In2GeS in Pmn2_1 was studied in r2SCAN+D3(BJ) (remark: doubtful: it includes the strain energy of another functional's geometry), where its formation energy equals -0.32 eV/atom.
Within SevenNet-0 (machine-learned potential), CuSn3O4 in I4mm (remark: not the ground state; doubtful: it includes the strain energy of another functional's geometry) is found to have a formation energy of -1.11 eV/atom.
Within OFR2, chromium diarsenide in Pnnm (remark: not the ground state; doubtful) is found to have a formation energy of -0.19 eV/atom.
Within LAK, HfTiGe in P4/nmm (remark: doubtful: it includes the strain energy of another functional's geometry) is found to have a formation energy of -0.64 eV/atom.
RuIrCu2Al2 in Fmm2 was studied in DFT-LDA, where its formation energy equals -0.07 eV/atom.
Within PET-OMAD-S (machine-learned potential), Bi3Sb2Se in Immm is found to have a formation energy of -0.06 eV/atom.
Within rev-vdW-DF2, Pt2PdMn3 in P3m1 (moments aligned ferromagnetically) (remark: doubtful: it includes the strain energy of another functional's geometry) is found to have a formation energy of 0.05 eV/atom.
Within PET-OMat-S (machine-learned potential), Nb4CoP in P4/mcc is found to have a formation energy of -0.45 eV/atom.
Within DFT (r2SCAN), Ru7Cu in Fm-3m is found to have a formation energy of 0.26 eV/atom.
Within DFT (r2SCAN), Lu2CuO4 in I4/mmm is found to have a formation energy of -2.93 eV/atom.
Within HSE06+D3(BJ), Cu2Te3 in R-3m is found to have a formation energy of 0.01 eV/atom.
Within DFT (r2SCAN), Ti2CoPd3Ge3 in Amm2 (remark: doubtful: it includes the strain energy of another functional's geometry) is found to have a formation energy of -0.47 eV/atom.
MgAg2TeSe4 in Imma (Imma ordering, 62% unlike pairs) was studied in DFT (PBEsol), where its formation energy equals -0.32 eV/atom.
SrCd2F6 in C2/m was studied in DFT-LDA, where its formation energy equals -3.00 eV/atom.
Within optPBE-vdW, zinc diphosphide in R3m is found to have a formation energy of 0.18 eV/atom. As measured, ZnP2 (phase not stated) has a formation enthalpy of -24.3 kcal/mol (298 K).
Within SCAN, Fe2Al2Si in P-3m1 (remark: doubtful: it includes the strain energy of another functional's geometry) is found to have a formation energy of -0.21 eV/atom.
CaZnCdSO6 in R3 was studied in DFT (PBEsol), where its formation energy equals -1.50 eV/atom.
RbMg4PAs2 in P4/mmm was studied in OFR2, where its formation energy equals -0.71 eV/atom.
InBiSe2 in C2/c was studied in MACE-MPA-0 (machine-learned potential), where its formation energy equals -0.32 eV/atom.
Within PET-OMat-S (machine-learned potential), Hf8Ru3Pt in P4/mmm is found to have a formation energy of -0.54 eV/atom.
BaPdC2O6 in R-3m was studied in DFT (PBEsol), where its formation energy equals -1.56 eV/atom.
Within DFT (PBEsol), Zr4N3O in Cmmm is found to have a formation energy of -2.14 eV/atom.
Within DFT (PBEsol), Pb2ZrHfO6 in P4mm is found to have a formation energy of -2.61 eV/atom.
Within hybrid DFT (HSE06), B5PN2Sb2 in I-4m2 (remark: doubtful: it includes the strain energy of another functional's geometry) is found to have a formation energy of 0.39 eV/atom.
MgSnBi2 in I-42d was studied in hybrid DFT (HSE06) (remark: doubtful: it includes the strain energy of another functional's geometry), where its formation energy equals -0.06 eV/atom.
In4Sn4SbP3 in P-43m was studied in r2SCAN+rVV10 (remark: doubtful: it includes the strain energy of another functional's geometry), where its formation energy equals 0.37 eV/atom.
Within TM, Ag2CdSiSe2Te2 in Fmm2 (remark: doubtful: it includes the strain energy of another functional's geometry) is found to have a formation energy of -0.14 eV/atom.
Fe4PdPtB4 in P4/m (moments aligned ferromagnetically) was studied in DFT (PBEsol), where its formation energy equals -0.20 eV/atom.
TlInF6 in R-3 was studied in SevenNet-0 (machine-learned potential), where its formation energy equals -2.12 eV/atom.
MoVPt2Te8 in P2 was studied in SevenNet-l3i5 (machine-learned potential) (remark: doubtful: it includes the strain energy of another functional's geometry), where its formation energy equals -0.31 eV/atom.
Bi5SbS4Te5 in P3m1 was studied in GAM (remark: doubtful: it includes the strain energy of another functional's geometry), where its formation energy equals -0.11 eV/atom.
Within DFT (PBEsol), TiMoCN in R3m is found to have a formation energy of -0.85 eV/atom.